## C12H24N2S2 [P-1], under 1.5 GPa
r²SCAN+D3(BJ) results
calculated lowest direct band-gap energy E_dir: 2.196 eV

## PbB2S4 [I422], same cell size and shape as PbB2Se4
HSE results
calculated lowest direct band-gap energy E_dir: 3.046 eV
hole effective mass (harmonic mean over directions): 0.539 m0